When an H atom (neighbours In at 1.78 Å (which has 5 O), Zn at 1.89 Å (3 O); nearest O at 2.53 and 2.66 Å) at an O vacancy holding two H (charge 0; as two H on metals; the missing O was bonded to 2 In and 1 Ga; nearest metals Ga at 1.8 Å, In at 2.3 Å, Zn at 2.8 Å, In at 2.9 Å and Zn at 3.5 Å) in amorphous InGaZnO4 (cooled at 270 K/ps) is calculated with r2SCAN (remark: such values missed their lab check, which had only other elements; a learned potential made the glass; includes a lasting rearrangement of the glass), the C_Q (e²qQ/h) of ²H is 0.061 MHz and the quadrupolar asymmetry parameter η_Q is 0.12.

We ran LAK on r2SCAN geometries on an H atom (neighbours In at 1.80 Å (which has 4 O), Zn at 1.80 Å (4 O); nearest O at 2.48 and 2.55 Å) at interstitial H (charge -1; as H on metal; nearest metals In at 1.8 Å, Zn at 1.8 Å, In at 3.0 Å, Zn at 3.1 Å and Zn at 3.2 Å) in a-InGaZnO (In:Ga:Zn = 2:1:2) (remark: such values missed their lab check, which had only other elements; a learned potential made the glass; usually not the lowest form at this charge) and found that its C_Q (e²qQ/h) of ²H is 0.043 MHz and its quadrupolar asymmetry parameter η_Q is 0.79.

When an H atom (neighbours In at 1.93 Å (which has 5 O), In at 2.00 Å (5 O), In at 2.41 Å (5 O); nearest O at 2.78 and 2.80 Å) at an O vacancy holding two H (charge +2; as one H on metal and a hydroxyl; the missing O was bonded to 4 In; nearest metals In at 1.9 Å, In at 2.2 Å, In at 2.3 Å, In at 2.5 Å and In at 3.7 Å) in amorphous In2O3 is calculated with LAK on r2SCAN geometries (remark: such values missed their lab check, which had only other elements; a learned potential made the glass), the C_Q (e²qQ/h) of ²H is 0.055 MHz and the quadrupolar asymmetry parameter η_Q is 0.20.

We ran r2SCAN on an H atom (of a hydroxyl; nearest O at 0.972 and 1.99 Å; its O has Zn at 2.02 Å (which has 4 O), Zn at 2.27 Å (5 O), In at 2.30 Å (6 O)) at interstitial H (charge -1; as a hydroxyl; nearest metals Zn at 2.5 Å, In at 2.5 Å, Zn at 2.6 Å, Zn at 2.6 Å and In at 2.7 Å) in a-InGaZnO (In:Ga:Zn = 1:1:4) (remark: such values missed their lab check, which had only other elements; a learned potential made the glass; it may ionize in a larger cell; metals trap two of the electrons, and in HSE06 such forms are almost never as stable as charge +1; includes a lasting rearrangement of the glass) and found that its C_Q (e²qQ/h) of ²H is 0.273 MHz and its quadrupolar asymmetry parameter η_Q is 0.01.

When an H atom (neighbours Ga at 1.56 Å (which has 3 O), Zn at 2.06 Å (4 O); nearest O at 2.29 and 2.68 Å) at interstitial H (charge -1; as H on metal; nearest metals Ga at 1.6 Å, Zn at 2.1 Å, Ga at 2.6 Å, Zn at 2.7 Å and Ga at 3.1 Å) in amorphous In-Ga-Zn oxide (In:Ga:Zn = 1:1:2) is calculated with LAK on r2SCAN geometries (remark: such values missed their lab check, which had only other elements; a learned potential made the glass; usually not the lowest form at this charge), the C_Q (e²qQ/h) of ²H is 0.089 MHz and the quadrupolar asymmetry parameter η_Q is 0.08.

We ran r2SCAN on an H atom (neighbours Ga at 1.69 Å (which has 3 O), Ga at 1.76 Å (3 O); nearest O at 2.67 and 2.78 Å) at an O vacancy holding two H (charge +2; as one H on metal and a hydroxyl; the missing O was bonded to 2 Ga and 1 Zn; nearest metals Ga at 1.8 Å, Ga at 1.9 Å, Zn at 2.3 Å, Zn at 2.7 Å and Zn at 3.6 Å) in non-crystalline Ga-Zn oxide of metal composition Ga:Zn = 1:2 (remark: such values missed their lab check, which had only other elements; a learned potential made the glass) and found that its C_Q (e²qQ/h) of ²H is 0.068 MHz and its quadrupolar asymmetry parameter η_Q is 0.36.

When an H atom (neighbours In at 1.86 Å (which has 4 O), In at 1.99 Å (4 O); nearest O at 2.67 and 2.69 Å) at an O vacancy holding one H (charge +1; as H on metal; the missing O was bonded to 4 In; nearest metals In at 1.9 Å, In at 2.2 Å, In at 2.5 Å, Zn at 2.9 Å and In at 2.9 Å) in non-crystalline In-Zn oxide of metal composition In:Zn = 1:2 is calculated with LAK on r2SCAN geometries (remark: such values missed their lab check, which had only other elements; a learned potential made the glass), the C_Q (e²qQ/h) of ²H is 0.052 MHz and the quadrupolar asymmetry parameter η_Q is 0.31.

When an H atom (neighbours Zn at 1.68 Å (which has 3 O), Zn at 1.71 Å (3 O); nearest O at 2.60 and 2.87 Å) at an O vacancy holding one H (charge +1; as H on metal; the missing O was bonded to 2 Ga and 2 Zn; nearest metals Zn at 1.8 Å, Zn at 2.0 Å, Ga at 2.5 Å, Zn at 3.0 Å and Ga at 3.0 Å) in amorphous Ga-Zn oxide (Ga:Zn = 1:1) is calculated with r2SCAN (remark: such values missed their lab check, which had only other elements; a learned potential made the glass), the C_Q (e²qQ/h) of ²H is 0.060 MHz and the quadrupolar asymmetry parameter η_Q is 0.38.

We ran HSE06 on r2SCAN geometries on an H atom (neighbours Ga at 1.58 Å (which has 2 O), In at 2.17 Å (5 O); nearest O at 2.40 and 2.66 Å) at an O vacancy holding two H (charge 0; as two H on metals; the missing O was bonded to 2 In, 1 Ga and 1 Zn; nearest metals In at 1.8 Å, Ga at 2.1 Å, Zn at 2.4 Å, In at 2.4 Å and In at 3.4 Å) in a-InGaZnO (In:Ga:Zn = 2:3:1) (remark: such values missed their lab check, which had only other elements; a learned potential made the glass) and found that its C_Q (e²qQ/h) of ²H is 0.084 MHz and its quadrupolar asymmetry parameter η_Q is 0.07.

We ran r2SCAN on an H atom (neighbours Ga at 1.71 Å (which has 5 O), In at 2.18 Å (3 O); nearest O at 2.56 and 2.67 Å) at an O vacancy holding two H (charge 0; as two H on metals; the missing O was bonded to 2 In and 1 Ga; nearest metals In at 1.8 Å, Ga at 2.1 Å, In at 2.4 Å, Ga at 3.1 Å and Zn at 3.4 Å) in a-InGaZnO (In:Ga:Zn = 3:1:2) (remark: such values missed their lab check, which had only other elements; a learned potential made the glass; includes a lasting rearrangement of the glass) and found that its C_Q (e²qQ/h) of ²H is 0.054 MHz and its quadrupolar asymmetry parameter η_Q is 0.20.

We ran HSE06 on r2SCAN geometries on an H atom (neighbours Ga at 1.66 Å (which has 3 O), In at 2.08 Å (5 O); nearest O at 2.67 and 2.81 Å) at an O vacancy holding one H (charge -1; as H on metal; the missing O was bonded to 1 In and 2 Ga; nearest metals Ga at 1.9 Å, Ga at 2.1 Å, In at 2.2 Å, In at 3.5 Å and Ga at 3.7 Å) in non-crystalline In-Ga oxide of metal composition In:Ga = 1:1 (remark: such values missed their lab check, which had only other elements; a learned potential made the glass; metals trap two of the electrons, and in HSE06 such forms are almost never as stable as charge +1) and found that its C_Q (e²qQ/h) of ²H is 0.073 MHz and its quadrupolar asymmetry parameter η_Q is 0.12.

We ran LAK on r2SCAN geometries on an H atom (neighbours Zn at 1.63 Å (which has 3 O), Zn at 1.76 Å (3 O); nearest O at 2.66 and 2.71 Å) at an O vacancy holding one H (charge +1; as H on metal; the missing O was bonded to 1 In and 3 Zn; nearest metals Zn at 1.9 Å, Zn at 2.0 Å, Zn at 2.1 Å, Zn at 2.7 Å and In at 3.0 Å) in non-crystalline In-Zn oxide of metal composition In:Zn = 1:1 (remark: such values missed their lab check, which had only other elements; a learned potential made the glass; includes a lasting rearrangement of the glass) and found that its C_Q (e²qQ/h) of ²H is 0.073 MHz and its quadrupolar asymmetry parameter η_Q is 0.23.

We ran r2SCAN on an H atom (of a hydroxyl; nearest O at 0.982 and 2.13 Å; its O has Zn at 2.12 Å (which has 4 O), In at 2.19 Å (5 O), In at 2.20 Å (6 O)) at interstitial H (charge +1; as a hydroxyl; nearest metals In at 2.5 Å, In at 2.6 Å, Zn at 2.8 Å, In at 3.1 Å and Ga at 3.3 Å) in amorphous In-Ga-Zn oxide (In:Ga:Zn = 10:1:1) (remark: such values missed their lab check, which had only other elements; a learned potential made the glass) and found that its C_Q (e²qQ/h) of ²H is 0.248 MHz and its quadrupolar asymmetry parameter η_Q is 0.04.

When an H atom (neighbours Zn at 1.66 Å (which has 4 O), In at 1.81 Å (4 O); nearest O at 2.44 and 2.62 Å) at an O vacancy holding one H (charge -1; as H on metal; the missing O was bonded to 1 In, 1 Ga and 1 Zn; nearest metals In at 2.0 Å, Zn at 2.1 Å, Ga at 2.6 Å, Ga at 3.2 Å and Zn at 3.5 Å) in a-InGaZnO (In:Ga:Zn = 1:2:1) is calculated with r2SCAN (remark: such values missed their lab check, which had only other elements; a learned potential made the glass; metals trap two of the electrons, and in HSE06 such forms are almost never as stable as charge +1; includes a lasting rearrangement of the glass), the C_Q (e²qQ/h) of ²H is 0.088 MHz and the quadrupolar asymmetry parameter η_Q is 0.09.

We ran LAK on r2SCAN geometries on an H atom (of a hydroxyl; nearest O at 1.015 and 1.55 Å; its O has Zn at 1.94 Å (which has 4 O), Zn at 1.97 Å (4 O), Zn at 2.09 Å (4 O)) at interstitial H (charge +1; as a hydroxyl; nearest metals Zn at 2.4 Å, Zn at 2.5 Å, Zn at 2.5 Å, Zn at 2.5 Å and In at 2.6 Å) in non-crystalline In-Zn oxide of metal composition In:Zn = 1:3 (remark: such values missed their lab check, which had only other elements; a learned potential made the glass) and found that its C_Q (e²qQ/h) of ²H is 0.152 MHz and its quadrupolar asymmetry parameter η_Q is 0.06.

When an H atom (of a hydroxyl; nearest O at 0.969 and 2.43 Å; its O has In at 2.13 Å (which has 5 O), In at 2.27 Å (6 O)) at interstitial H (charge -1; as a hydroxyl; nearest metals In at 2.6 Å, In at 2.7 Å, Zn at 2.8 Å, Ga at 2.8 Å and Zn at 3.2 Å) in a-InGaZnO (In:Ga:Zn = 2:1:1) is calculated with LAK on r2SCAN geometries (remark: such values missed their lab check, which had only other elements; a learned potential made the glass; it may ionize in a larger cell; metals trap two of the electrons, and in HSE06 such forms are almost never as stable as charge +1), the C_Q (e²qQ/h) of ²H is 0.296 MHz and the quadrupolar asymmetry parameter η_Q is 0.06.